| crystal | system | method | remark | energy of the transition state relative to the neutral passivated site alone and a hole at the valence edge of amorphous Si3N4 [eV] | energy of the final state relative to the neutral passivated site alone and a hole at the valence edge of amorphous Si3N4 [eV] |
|---|---|---|---|---|---|
| a Si dangling bond (backed by three N) near the interface of SiO2 on Si3N4 | 2.0 Å into the amorphous Si3N4 from interface 1, total charge +1, reaction: Si-H → bare Si + H on a nearby anion | HISS | one path at one site in one model; may include a change elsewhere in the stack; not checked against measurements | 1.82 | 0.86 |